Ir(111) with a quarter monolayer of O adsorbed at fcc hollows in a (2×2) pattern, I atom (bonded to Hf, and to 3 Ir of the surface) of intact adsorbed HfI4, θ = 0.98 nm⁻²; r2SCAN ΔSCF on r2SCAN+rVV10 geometries (remark: its lab check passed, but had no case like this; partly dissociated, with a bond stretched by over 18%; at best metastable, as a reacted form is lower; a bond of the surface opens); iodine 3d5/2 electron binding energy below the Fermi level after calibration against a single experimental peak 619.68 eV
surface-hydroxylated (0001) α-Al2O3 (areal density of bridging OH = 15.3 nm⁻²), I atom (no bond to the surface; accepting 3 H bonds from O) of reacted HI (split into I (with no bond to the surface) and H (on O)), θ = 0.73 nm⁻²; PBEsol ΔSCF on r2SCAN+rVV10 geometries (remark: its lab check passed, but had no case like this; other products may be lower); binding energy Eb of the iodine 3d5/2 level with respect to the vacuum level of the surface without adsorbates (calibrated to one measured line) 622.77 eV
Si(100)-(2×1), with one H on each dimer atom, I atom (in HfI3; bonded to Hf; one of 3 alike) of the adsorbed product of the step Si-H* + HfI4 → Si-HfI3* + HI, coverage 0.85 per nm²; PBEsol ΔSCF on r2SCAN+rVV10 geometries (remark: its lab check passed, but had no case like this; the product may have lower forms); binding energy Eb of the iodine 3d5/2 level with respect to the vacuum level of the surface without adsorbates (calibrated to one measured line) 624.99 eV
Ru(0001)-(2×2) with 0.25 ML of O in hcp sites, I atom (in ISi; bonded to Si) of reacted SiI4 (split into ISi (on O and Ru) and 3 × I (on Ru)), θ = 0.99 nm⁻²; RPBE ΔSCF on r2SCAN+rVV10 geometries (remark: its lab check passed, but had no case like this; other products may be lower); iodine 3d5/2 electron binding energy below the Fermi level after calibration against a single experimental peak 619.54 eV